Simulation summary

The reaction Si-O + NH3 → Si-NH2 + H-O of one molecule with one Si-O bond in amorphous-phase Si2N2O (at one 1.61 Å bond picked as typical, with the attacked Si bonded to 1 O and 3 N, and the leaving O to 2 Si at an angle of 163° to the bond) was studied in PBE0-D3(BJ) on r2SCAN+rVV10 geometries (remark: barely checked against measurements; a learned potential made the glass; other bonds change too; probably about 0.2 eV too low, to judge by coupled cluster on molecules; the highest of 2 saddles; includes the molecule's move from another atom, where it may react more easily; a higher saddle may lie on the way), where its E_TS − E(lowest state of the molecule beside the bond) equals 3.70 eV.
Within rev-vdW-DF2//r2SCAN+rVV10, the reaction Mo(cht)(CO)3 → MoC10H8O3* (in which its C bonds to the surface's N; Mo(cht)(CO)3 = tricarbonyl(cycloheptatriene)molybdenum) on bare TiN(100) slab (1.16 nm² cell) (remark: r2SCAN+rVV10 missed its lab check on barriers; the adsorbed molecule has a nearly broken bond) is found to have an activation barrier from the adsorbed state of 1.29 eV.
The reaction O-H* + CoCp2 → O-Co(C5H5)* + CpH (CoCp2 = bis(cyclopentadienyl)cobalt) on a-Al2O3 (7.2 OH/nm²) (1.11 nm² cell) was studied in HSE06-D3(BJ)//r2SCAN+rVV10 (remark: r2SCAN+rVV10 missed its lab check on barriers; a spin crossing wasn't calculated; its electronic state is in doubt; one patch of a glass that a learned potential made; the slab has a lower form), where its activation barrier from the adsorbed state equals 1.29 eV and its transition-state energy relative to the separated reactants equals 0.35 eV.
The reaction C4H7O2* + H* → nPrCOOH at a full inhibitor layer of butanoic acid (bound by nPrCOOH + OH* → C4H7O2* + H2O; 0.7 per nm²) on methylated amorphous SiO2 as a model for SiOCH, with 2.8 Si–CH3 nm⁻² and 1.4 OH nm⁻² (1.45 nm² cell) was studied in optB88-vdW//r2SCAN+rVV10 (remark: r2SCAN+rVV10 missed its lab check on layers' densities and losses; one patch of a glass that a learned potential made; the products lie above the transition state; the saddle may be that of another motion; the slab may have a lower form), where its activation energy barrier equals 0.63 eV.